Calculated properties

gas-phase dissociation Co(CO)2(NO)(PMe3) → Co(CO)2(NO) + PMe3 by B2GP-PLYP-D3(BJ)//ωB97X-D3(BJ) (remark: not checked against measurements) → bond dissociation energy at 0 K 2.05 eV
an extra Fe atom in organosilicate glass (SiCOH) with two methyl groups to three Si, Fermi level at mid-gap by HSE06 on r2SCAN geometries (remark: not checked against measurements; the glass is a bond-switching model; a higher charge may be more stable) → most stable charge state 1 e
baddeleyite-type hafnia, lithium–nitrogen complex (Li_i–N_O), charge -1, spin 1/2, on the O site with 4 Hf at a mean 2.20 Å, about C1 symmetry, nucleus: Hf with 7 O at 2.05 to 2.24 Å, 3.41 Å from the atom with the most spin by r2SCAN on HSE06 geometries (remark: this charge is never the stable one) → net spin on the atom (in its Voronoi cell) 0.027 electrons
amorphous Si40O70 (SiOₓ, x = 1.75), reaction Si-Si + HCl → Si-Cl + H-Si of one molecule with one Si-Si bond, one 2.3 Å bond taken for a low-energy product, attacked Si (3 O and 1 Si neighbours) and leaving Si (3 O and 1 Si neighbours at 110°, 110° and 111° to the bond) by transition-state theory on r2SCAN+rVV10 (remark: not checked against measurements; the glass is a bond-switching model; other bonds change too; the highest of 2 saddles; no tunnelling or back reaction) → log10 of the prefactor in s⁻¹ (including the zero-point term, 900 °C) 11.7
wurtzite-type GaN containing 8.33 at.% substitutional phosphorus on an anion basis, σ = 0, Ga48P4N44 supercell by r2SCAN+rVV10 → mean Born effective charge of Ga (perpendicular to c) 2.64 e, mean Born effective charge of Ga (along c) 2.80 e, mean Born effective charge of N (perpendicular to c) -2.73 e, mean Born effective charge of N (along c) -2.86 e, mean Born effective charge of P (perpendicular to c) -1.60 e, mean Born effective charge of P (along c) -2.15 e
scandium and vanadium co-doped o-HfO2 (Pbcn), dopant contents 3.12% Sc and 3.12% V of cation sites, stress-free, Hf30ScVO64 SQS supercell, one configuration by DFT (LDA) (remark: not checked against measurements) → energy relative to the polar Pca21 phase 102.2 meV per formula unit
β-Si3N4(0001) with 6.0 Cl and 6.0 NH per nm² and adsorbed PH3, 0.67 intact molecules per nm² by rev-vdW-DF2//r2SCAN+rVV10 (remark: not checked against measurements) → adsorption energy (negative if bound) -0.15 eV
the aqueous oxidation of the Si-Si bond of Si(OSiH3)(SiH3)(OH)-SiH3 (a cluster model of silicon with oxygen) by peracetic acid, 3 further explicit waters, etchant at 1 mol/L, an alternative to the lowest path found, multistep oxidation by LC-ωPBE-D3(BJ)/SMD//B3LYP-D4 (remark: this method missed its lab check) → Gibbs energy barrier at 25 °C (largest rise from the reactants or any minimum reached first) 96.8 kJ/mol
bare Ag(111), ordered monolayer of the carboxylic acid C12H24O3 (R-COOH → RCOO* + ½ H2, R = 11-hydroxyundecyl), 3.97 molecules per nm², 2 per cell by optB88-vdW on rev-vdW-DF2 geometries (remark: not checked against measurements) → reaction energy per molecule (from the uncoated surface and the gas, negative if favourable) -1.71 eV
Zr substituting for Al near the a-ZrO2/a-Al2O3 interface, 1.0 Å deep in the a-Al2O3 layer measured from interface 1, bonded to 5 O by HISS (remark: one site in one model; the glass itself may hold the carrier; not converged with the cell's size; the same calculation in HSE06 missed its lab check) → transition level above valence band of amorphous ZrO2 (+1/-1) 5.29 eV
oxygen vacancy (V_O) close to the interface of SnO(001) with amorphous Al2O3, 2.6 Å deep in the a-Al2O3 layer measured from interface 2, bonded to 3 Al by HISS (remark: one site in one model; one charge is only metastable; a lower structure may be missing; the same calculation in HSE06 missed its lab check) → transition level above valence band of SnO (+2/+1) 0.63 eV
F on O's site in amorphous In-Ga oxide (In:Ga = 1:5), at an O site originally bonded to Ga at 1.84 Å, Ga at 1.90 Å, Ga at 1.98 Å, Fermi level at the conduction band minimum, against ½F2 and ½O2 by hybrid DFT (HSE06) (remark: a learned potential made the glass; not checked against measurements; one site in one model) → formation energy (charge +1) -0.34 eV
amorphous oxide of Ga and Zn in the atomic ratio 5:1, O atom (bonded to 2 Ga and 1 Zn; 2.77 Å from the defect) at an O vacancy holding two H (charge 0; as two H on metals; the missing O was bonded to 3 Ga; nearest metals Ga at 1.9 Å, Ga at 2.1 Å, Ga at 2.6 Å, Ga at 3.0 Å and Ga at 3.4 Å) by LAK on r2SCAN geometries (remark: such values missed their lab check; a learned potential made the glass; the sign means little, as η is near 1) → quadrupole coupling C_Q of ¹⁷O -5.05 MHz
amorphous InGaZnO_x (In/Ga/Zn molar ratio 3/1/1), In atom (bonded to 6 O at 2.09 to 2.26 Å), pristine structure from quench run 7 by DFT (r2SCAN) (remark: such values missed their lab check, which had only other elements; a learned potential made the glass) → quadrupole coupling C_Q of ¹¹⁵In -139 MHz, field-gradient asymmetry η 0.69
B on Si's site near the interface of pseudomorphic Si0.75Ge0.25 on Si(001), 2.1-Å depth into Si0.75Ge0.25 relative to interface 1, bonded to 4 Si atoms by TASK (remark: one site in one model; shallow levels aren't counted) → stable charge across the gap of Si0.75Ge0.25 -1 e
SiO2-capped Si0.5Ge0.5(001) pseudomorphically strained to silicon, Si atom (bonded to 3 O at 1.62 to 1.65 Å and 1 Si at 2.58 Å; 1.3 Å from the defect's centre; 1.2 Å into the amorphous SiO2 from the interface) at an O vacancy (charge 0; 0.7 Å into the amorphous SiO2 from the interface) in a stack by hybrid DFT (HSE06) (remark: one small model of the interface; the alloy is an ordered stand-in) → intrinsic-atomic-orbital (IAO) charge of Si (ground state) 1.40 e
(Ca, Zr)-codoped w-AlN with Ca on 8.33% and Zr on 8.33% of cation sites, biaxially strained (-1%) (0001) film, single Al40Ca4Zr4N48 SQS, coherent polarization reversal through the layered hexagonal phase by r2SCAN+rVV10 (remark: this method missed its lab check; real films switch at far lower fields) → intrinsic coercive field from the path's steepest slope (forward) 35.5 MV/cm, intrinsic coercive field from the path's steepest slope (backward) 34.1 MV/cm
scission of surface-bound Al(CH3)3Cl into surface-bound Al(CH3)2Cl and CH3 on Ru(0001) by harmonic transition-state theory on rev-vdW-DF2 (remark: this method missed its lab check on barriers) → log10 of the backward rate constant in s⁻¹ (300 °C, per site at unit coverages) 12.3
substitutionally Hf-doped Zn2SnO4 (P4122) (12.5% of Sn sites, 1.5×10²¹ cm⁻³), neutral dopants in a periodic supercell, undoped r2SCAN lattice parameters, without SOC by LAK on r2SCAN geometries (remark: not checked against measurements) → band velocity relative to the undoped band's (corrected for the array's band folding, conduction band, at the level that one electron per dopant would reach) 0.99, spectral weight kept by the unfolded band (conduction band, at the level that one electron per dopant would reach) 96 %, share of the band on Hf (conduction band, at the level that one electron per dopant would reach) 0.8 %, share of the band on the replaced atom before doping (conduction band, at the level that one electron per dopant would reach) 2.8 %
amorphous InGaZnO_x (In/Ga/Zn molar ratio 5/1/3), In atom (with a share of the trapped electrons; neighbours O at 2.13, 2.17, 2.31 and 2.51 Å; nearest metal In at 2.84 Å; 1.59 Å from the defect) at an O vacancy holding one H (charge -1; as H on metal; the missing O was bonded to 2 In and 2 Zn; nearest metals In at 1.6 Å, In at 2.0 Å, Zn at 2.1 Å, Zn at 3.2 Å and Zn at 3.5 Å) by r2SCAN ΔSCF (remark: not checked against measurements; a learned potential made the glass; metals trap two of the electrons, and in HSE06 such forms are almost never as stable as charge +1; without the cell's charged background, about 0.2 eV higher per unit of positive charge) → core-level In 3d binding-energy shift (relative to its element's mean in the defect-free film) 0.02 eV
amorphous InGaZnO4, O atom (neighbours Zn at 1.88 Å (which has 4 O), Zn at 2.02 Å (4 O), Zn at 2.03 Å (4 O), In at 2.31 Å (4 O); 2.54 Å from the defect) at an O vacancy holding one H (charge -1; as H on metal; the missing O was bonded to 2 In, 1 Ga and 1 Zn; nearest metals In at 1.8 Å, Zn at 1.9 Å, Ga at 2.3 Å, In at 2.6 Å and Zn at 3.0 Å) by HSE06 ΔSCF on r2SCAN geometries (remark: not checked against measurements; a learned potential made the glass; it may ionize in a larger cell; metals trap two of the electrons, and in HSE06 such forms are almost never as stable as charge +1; without the cell's charged background, about 0.2 eV higher per unit of positive charge) → core-level O 1s binding-energy shift (relative to its element's mean in the defect-free film) -0.88 eV
SnSSe/ZrSe2 heterobilayer (SnSSe on top, ordered S-Sn-Se from the bottom) under interlayer sliding from AbC AcB to AbC BaC stacking, registry given bottom first, anions in caps, strained to a shared lattice constant a by DFT (LDA) (remark: not checked against measurements; rough, as the gap is nearly or fully closed; the LDA lacks long-range dispersion) → interlayer binding energy (in AbC AcB stacking) 12.72 meV/Å²
product complex for the gas-phase silylation reaction MoOCl3 + SiH2Cl2 → MoO(SiHCl2)Cl2 + HCl, in the doublet electronic state by ωB97X-D3(BJ) → H-Cl distance (bond that the reaction forms) 1.29 Å, H-Cl Mayer bond order (bond that the reaction forms) 0.93
bare Cu(100) surface, ordered monolayer of the carboxylic acid C13H23F3O2 (R-COOH → RCOO* + ½ H2, R = 12,12,12-trifluorododecyl), 1-molecule cell, 3.16 molecules/nm² by optB88-vdW on rev-vdW-DF2 geometries (remark: this kind of calculation missed its lab check; such changes were mostly too negative; noisy by about 0.05 eV) → change in work function on coating -0.17 eV
elementary step CH2CH(CH2)O* + O* → CH2CH(CH)O* + OH* on Rh(100) by harmonic transition-state theory on r2SCAN+rVV10//rev-vdW-DF2 (remark: the same calculation in rev-vdW-DF2 missed its lab check on barriers) → log10 of the forward rate constant in s⁻¹ (200 °C, per site at unit coverages) 1.1, log10 of the forward rate constant in s⁻¹ (300 °C, per site at unit coverages) 3.1, log10 of the forward rate constant in s⁻¹ (400 °C, per site at unit coverages) 4.5, log10 of the backward rate constant in s⁻¹ (300 °C, per site at unit coverages) 4.0
gaseous AlC4H13N2 in the saturated vapor over solid Al2(C2H7N2)2(Me)4 (C2H7N2 has SMILES CN(C)[NH-]), molecular crystal (hypothetical), prototype: Ga analogue, space group: P-1, f.u. per primitive cell: 1 by rev-vdW-DF2 (remark: this method missed its lab check on differences between like compounds; melting and decomposition are ignored; this method overstates metal-organics' vapor pressures, on average over tenfold; a very soft mode may overstate the entropy and pressure; this functional's sublimation energies depend on the pseudopotentials) → mole fraction (at the temperature where the vapor pressure is 1 Torr) 4.3e-09
HF attack on the germanium model cluster GeH2(GeH3)-GeH3 with Ge–Ge bond rupture in aqueous solution, direct mechanism with no adduct intermediate, 2 additional explicit waters, etchant concentration 1 mol/L by LC-ωPBE-D3(BJ)/SMD//B3LYP-D4 (remark: this method missed its lab check) → Gibbs energy of the reactant complex relative to the separated reactants (25 °C) 24.5 kJ/mol, Gibbs energy of the transition state relative to the separated reactants (Ge-F forms, Ge-Ge breaks and 3 H transfers, 25 °C) 184.3 kJ/mol, Gibbs energy of the product complex relative to the separated reactants (25 °C) 34.8 kJ/mol
surface step Ir(acac)3* → Ir(acac)2* + acac* on a slab of Ir(111) carrying 3.7 preadsorbed CO per nm², 1.61 nm² cell, acac: acetylacetonate by RPBE//rev-vdW-DF2 (remark: the clean surface was searched harder than the layer; DFT didn't follow the whole path; the clean surface's value is doubtful) → energy of the transition state less that on the clean surface, both relative to the gas 1.50 eV
amorphous oxide of In and Zn in the atomic ratio 5:1, In atom (bonded to 5 O; to 6 O without the defect; 2.20 Å from the defect) at an O vacancy (charge +2; the missing O was bonded to 3 In and 1 Zn; nearest metals In at 2.2 Å, In at 2.3 Å, Zn at 2.7 Å, In at 2.7 Å and In at 3.4 Å) by DFT (r2SCAN) (remark: such values missed their lab check, which had only other elements; a learned potential made the glass) → quadrupole coupling C_Q of ¹¹⁵In -194 MHz, field-gradient asymmetry η 0.59
zinc blende GaN with Sr on 4.17% of the cation sites and Hf on 4.17% of the cation sites, stress-free, one quasi-random Ga44Sr2Hf2N48 cell by r2SCAN+rVV10 → volume per cation site 23.54 Å³
pentatungsten trisilicide in I4/mcm, W5Si3 structure, sheared on the (110) plane in the [1-11] direction, all other stresses zero by DFT (r2SCAN) → lowest phonon frequency (of the zone-centre optical modes, negative if imaginary, at 21% shear strain) 1.60 THz
surface reaction SiH2Cl2* → SiHCl2* + H* over PtSi(011), Si-terminated, axes b < a < c, with a preadsorbed F density of 5.1 per nm², slab cell with a surface area of 1.58 nm² by rev-vdW-DF2 (remark: this method missed its lab check on clean surfaces' barriers) → activation barrier from the adsorbed reactant 0.48 eV, reverse activation barrier from the separately adsorbed products 0.51 eV